Simulation summary

- (Zn, Hf)-codoped w-GaN with Zn on 16.7% and Hf on 16.7% of cation sites, (0001) film at 0% biaxial strain, one quasi-random Ga32Zn8Hf8N48 cell, uniform polarization reversal through the layered hexagonal structure: r²SCAN+rVV10 mean anion displacement relative to the cations 1.236 Å, mean effective charge of an anion over its switching displacement -2.98 e
- HZO [Pc], Ta-for-Hf substitution, net spin 0 μB at charge +1 and 1 μB at charge 0: DD-r²SCAN configuration coordinate displacement ΔQ for the +1/0 transition 1.58 amu^½ Å, maximum atomic displacement between charge states +1 and 0 0.11 Å
- clean C54-TiSi2(001), F atom (bonded to C, and to Ti of the surface; one of 2 alike) of intact adsorbed CF2, coverage 0.64 per nm²: RPBE ΔSCF on r²SCAN+rVV10 geometries (remark: its lab check passed, but had no case like this; the thin slab distorts; the surface is metastable, as it has a lower form; at best metastable, as a reacted form is lower) F 1s binding energy (referenced to the Fermi level, calibrated to one measured line) 686.03 eV
- SiClN(CH3)2* → N(CH3)2* + SiCl* on the Mo/Si-terminated tetragonal MoSi2(110) surface: harmonic transition-state theory on r²SCAN+rVV10//rev-vdW-DF2 (remark: the same calculation in rev-vdW-DF2 missed its lab check on barriers) base-10 logarithm of the forward reaction rate constant in s⁻¹ at 200 °C 3.3, base-10 logarithm of the forward reaction rate constant in s⁻¹ at 300 °C 5.1, base-10 logarithm of the forward reaction rate constant in s⁻¹ at 400 °C 6.3, log10 kb (s⁻¹ per site, unit coverages) at 300 °C 7.1
- hydroxyl-terminated α-Al2O3(0001), 15.3 bridging OH per nm², reaction O-AlMe2* + N2O → O-AlMe(OMe)* + N2 (oxidant's insertion; following O-H* + AlMe3 → O-AlMe2* + CH4; the grafted Al is bonded to one O and one OH of the surface), 1.37 nm² cell: r²SCAN+rVV10 TS distance between the Al and O atoms that become bonded 1.95 Å, TS distance between the C and O atoms that become bonded 2.25 Å, R(Al-C) in the transition-state geometry, bond broken 2.16 Å, R(O-N) in the transition-state geometry, bond broken 1.43 Å, lower bound on the imaginary frequency of the transition state 692 cm^-1
- α-gallium nitride, H interstitial paired with a Sn-for-Ga substitution, net spin 0 μB at charge +2 and 1 μB at charge +1, in a metastable form at charge +2: HSE06 hybrid DFT (remark: one charge is never the lowest (negative U); the pair isn't bound at some charges; one vibration describes it poorly; such values missed their lab check) Huang–Rhys factor S for relaxation in charge state +2 from the geometry of charge state +1 32, energy of the effective phonon mode at charge +2, 1D configuration coordinate for the +2/+1 transition 41 meV, energy of the effective phonon mode at charge +1, 1D configuration coordinate for the +2/+1 transition 48 meV, luminescence band width at 0 K for capture of a hole by the defect with charge +1 0.37 eV
- reaction Al(CH3)2Cl* + NiCl2* → Al(CH3)2Cl2* + NiCl* on the Al/Ni-terminated NiAl(110) surface: harmonic transition-state theory on rev-vdW-DF2 (remark: this method missed its lab check on barriers; further bonds break past the saddle) log10 of the forward reaction rate per site in s⁻¹ at unit coverages and 200 °C 9.7, log10 of the forward reaction rate per site in s⁻¹ at unit coverages and 300 °C 10.1, log10 of the forward reaction rate per site in s⁻¹ at unit coverages and 400 °C 10.5, log10 kb (s⁻¹ per site, unit coverages) at 300 °C 11.7
- amorphous indium-zinc oxide (1:5 In:Zn), Zn atom (neighbours O at 1.97, 2.01, 2.02 and 2.02 Å; nearest metal Zn at 2.93 Å; 2.94 Å from the defect) at interstitial H (charge +1; as a hydroxyl; nearest metals Zn at 2.3 Å, Zn at 2.4 Å, Zn at 2.5 Å, Zn at 2.5 Å and Zn at 2.8 Å): r²SCAN ΔSCF (remark: not checked against measurements; a learned potential made the glass; without the cell's charged background, about 0.2 eV higher per unit of positive charge) Zn 2p chemical shift in binding energy, referenced to the average of all Zn sites in the defect-free film 0.11 eV